We ran r²SCAN on TeO3 (space group Pnna) (at 600 K) and found that its grain-interior phonon thermal conductivity parallel to a at 100 nm grain size is 6.2 W m⁻¹ K⁻¹, its intragrain lattice thermal conductivity along b for a grain size of 100 nm is 5.4 W m⁻¹ K⁻¹ and its single-grain lattice thermal conductivity κ_l (c axis, 100 nm grain) is 5.4 W m⁻¹ K⁻¹.
We ran r²SCAN on johachidolite CaAlB3O7 (at 600 K) and found that its grain-interior phonon thermal conductivity parallel to a at 100 nm grain size is 4.7 W m⁻¹ K⁻¹, its intragrain lattice thermal conductivity along b for a grain size of 100 nm is 5.5 W m⁻¹ K⁻¹ and its single-grain lattice thermal conductivity κ_l (c axis, 100 nm grain) is 4.2 W m⁻¹ K⁻¹.